N dopant at the O site of amorphous In-Zn-O with cation ratio In:Zn = 1:2, on a fourfold-coordinated O site with Zn (1.95, 1.98 Å) and In (2.17, 2.28 Å) neighbors in the defect-free host by DD-PBE0 (remark: a learned potential made the glass; not checked against measurements, and a related check on crystals missed; one site in one model) → reaction energy of filling the O vacancy (negative if favourable) (from ½N2, charge 0 when empty and -1 when filled, Fermi level at the conduction band minimum) 1.20 eV, reaction energy of filling the O vacancy (negative if favourable) (from ½N2, charge +2 when empty and -1 when filled, Fermi level at the conduction band minimum) 2.55 eV
Mo in Im-3m, interstitial F at the coherent twin boundary on (112) by r2SCAN → Bader charge of F (on the lowest site in the fault) -0.84 e, distance from F to its nearest atom (on the lowest site in the fault) 2.084 Å, Bader charge of F (far from the fault) -0.82 e, distance from F to its nearest atom (far from the fault) 2.025 Å, relaxation volume (far from the fault) 11.7 Å³
Si in place of C close to the boundary between the SiO2 film and the 4H-SiC(1-100) substrate, mixed O/Si coordination (1 O, 3 Si), 0.2 Å inside a-SiO2 from interface 1 by HISS (remark: one site in one model; one charge is only metastable; the same calculation in HSE06 missed its lab check) → transition level above valence band of 4H-SiC (0/-1) 4.17 eV, transition level above valence band of 4H-SiC (-1/-2) 4.62 eV
(111) surface of TiN with a full oxygen overlayer where the next nitrogen layer would lie and hydrogen on every third oxygen atom, F atom (in F2N; bonded to N; accepting an H bond from O) of reacted NF3 (split into F2N (on Ti) and F (on Ti)), surface coverage 1.08 nm⁻² by RPBE ΔSCF on r2SCAN+rVV10 geometries (remark: not checked against measurements; an idealized termination; other products may be lower) → core-level F 1s binding-energy shift (relative to F bonded to N in gaseous NF3, after adding the adsorbate-free surface's work function) -4.90 eV
otherwise clean 2×1-reconstructed Si(001) under an in-plane strain of +3.0%, reaction SiH2* → SiH* + H* (decomposition of an adsorbed fragment; the group's H moves to a surface Si atom that is bonded to its site) bridging neighbouring atoms of two dimers in one row (Si and Si), lateral cell area of 2.51 nm² by rev-vdW-DF2//r2SCAN+rVV10 (remark: not checked against measurements; a bare dimer is flat rather than buckled in some state; a state with two lone dangling bonds may have a lower, spin-polarized form; on this stretched face a flat dimer may be lower; the reference surface isn't in its lowest form) → reaction energy 0.14 eV
4H-SiC in P6_3mc, carbon–silicon divacancy, on the hexagonal site of Si and the quasi-cubic site of C, magnetic moment 2 μB at charge 0 and 1 μB at charge -1, metastable configuration at charge -1 by HISS (remark: the spin is unsure; such values missed their lab check) → emission width at 0 K (electron capture at charge 0) 0.44 eV, emission width at 0 K (hole capture at charge -1) 0.38 eV
asymmetric 46.8° grain boundary (1 -12 8)/(14 -3 2) (Σ19) in CsCl-type NiAl by PBEsol (remark: not checked against measurements) → grain boundary energy 1.3 J/m²
the gas-phase reaction TaF5(NH2Me) → TaF5 + MeNH2 by r2SCAN-D4//PBE0-D3(BJ) (remark: not checked against measurements) → bond dissociation enthalpy at 298 K 137.9 kJ/mol
a-Si3N4 with 4.3 NH2/nm² and 4.3 NH/nm², MoO2Cl2 adsorbed on a full inhibitor layer of CF3C2H4SH (bound by CF3C2H4SH + NH2* → C3H4SF3* + NH3; 3.4 per nm²), slab cell with a surface area of 1.16 nm² by transition-state theory on HSE06-D3(BJ)//r2SCAN+rVV10 (remark: not checked against measurements; one patch of a glass that a learned potential made; the slab has a lower form; with estimated vibrations) → log10 of the rate constant of molecular desorption in s⁻¹ (250 °C) 12.8
gaseous BH, name: boron monohydride by ωB97M-V//ωB97X-D3(BJ) (remark: not checked against measurements) → vertical electron affinity 0.12 eV
TaC in Fm-3m, interstitial Mn by r2SCAN → Bader charge of Mn 0.53 e, magnetic moment of Mn 1.49 μB, relaxation volume 17.4 Å³, shortest Mn-C distance 1.93 Å, shortest Mn-Ta distance 2.30 Å
hydroxylated monoclinic HfO2(-111), with 2.3 terminal OH and 2.3 bridging OH per nm², C atom (bonded to O and 2 C, and to O of the surface) of intact adsorbed acetylacetone (enol), coverage 0.76 per nm² by r2SCAN on r2SCAN+rVV10 geometries (remark: at best metastable, as a reacted form is lower; a bond of the surface opens) → Bader charge of C (ground state) 1.00 e, Bader charge of C (with the core hole, counting its charge) -0.08 e, adsorbate's gain of Bader electrons with the core hole (which overstates the charge transfer) 0.67
sapphire (Al2O3), substitutional As on the O site, charge state -1, free-carrier scattering neglected, defect concentration 1 × 10²⁰ cm⁻³, directionally averaged by r2SCAN + T-matrix and Boltzmann transport (remark: this method missed its lab check on dopants that give free carriers; the defect's scattering is probably a little low) → lattice thermal conductivity at 300 K (free paths limited by boundaries to 20 nm) 9.69 W/(m K), lattice thermal conductivity at 300 K (free paths limited by boundaries to 100 nm) 14.3 W/(m K), lattice thermal conductivity at 300 K (free paths limited by boundaries to 1000 nm) 20.4 W/(m K)
polar o-phase (Pca21) Hf0.5Zr0.5O2 (100) film with 6 layers of metal ions and vacuum on both sides, polar axis c, Hf and Zr in alternate planes, 1×2 cell, bare, doped with 2 Y for Hf and 1 O vacancy per 51 Å² cell, dopants in the second cation layer at the face with the lower vacuum level before doping by LDA on r2SCAN+rVV10 geometries (remark: not checked against measurements; the doped film is only metastable) → solution energy (taking up bixbyite Y2O3 and giving off monoclinic HfO2) 0.349 eV per Y, change on doping in the vacuum-level step (face with the higher vacuum level before doping minus face with the lower vacuum level before doping) 0.36 eV
[WO2(HPO4)(OH)2(H2O)]2- in aqueous media, octahedral, singlet, ligand bound by 1 phosphoryl O, protonated at phosphoryl O; ligand, in any protonation state: phosphate by ωB97M-V/SMD//B3LYP-D4 with 12 explicit outer waters → total intrinsic atomic orbital charge on the outer waters -0.38 e
a-Al2O3/a-InGaZnO4 stack, mean line of the regular In atoms inside the amorphous InGaZnO4 in a stack by HSE06 ΔSCF (remark: one small model of the interface) → difference of the In 3d binding energy from that of gaseous InCl3 (the solid's counted from the valence band maximum of amorphous InGaZnO4, and the gas's from the vacuum level) -11.09 eV